Calculated properties

Compound & Symmetry & System & Method & Remark & Result \\
\hline
Rb3BAs2 & C2/c & +1.8% shear strain between [001] and [010] & r²SCAN & - & calculated band gap 1.8 eV \\
VPSe & Immm & - & BEEF-vdW & - & calculated band gap 0.0 eV \\
Co$_2$AlNi$_2$ & C2/m & - & PBEsol & - & density of states within about 0.2 eV of the Fermi level 1.095 states/eV per atom; spin polarisation near the Fermi level -56.01 %; shear modulus (Hill average) 87.84 GPa; Young's modulus (Hill average) 230.4 GPa; largest spin moment on one atom 1.328 μB; Poisson's ratio (Hill average) 0.312 \\
aluminium telluride (Al$_2$Te$_3$) & Cc & under 0.5 GPa & PBEsol & - & static dielectric constant 12 \\
RbAgNa$_2$SeS & Imm2 & - & r2SCAN+SOC & - & volume 26 Å³ per atom \\
Ta$_3$MoRu$_4$Au$_4$ & Imm2 & - & HSE06 & - & formation energy -0.1 eV per atom \\
IrGaGe & F$\bar{4}$3m & same cell size and shape as CoGaGe & vdW-DF3-opt2 & - & lowest optical phonon at the zone centre (negative if imaginary) 237.1 cm⁻¹ \\
Sr$_2$NiCu & R3m & - & r²SCAN & - & resistivity from phonons at 300 K (in the basal plane) 10.52 μΩ cm; resistivity from phonons at 300 K (along c) 13.95 μΩ cm; electron-phonon coupling constant λ 0.166; electrons' mean free path at 300 K 15.61 nm \\
Hg5S2Te3 & Imm2 & - & PBEsol+D3(BJ) & doubtful: it includes the strain energy of another functional's geometry & formation energy -0.1 eV per atom \\
Sc$_2$InN$_3$ & I4/mmm & ε$_{biax}$ = +1.5% in the (001) plane & evGW0@PBEsol & - & calculated band gap 1.8 eV \\
TiCoGe$_2$Si$_2$ & R3m & - & AM05 & - & formation energy -0.4 eV per atom \\
Mg2STe & R3m & - & DSH & - & calculated smallest direct gap 3.111 eV \\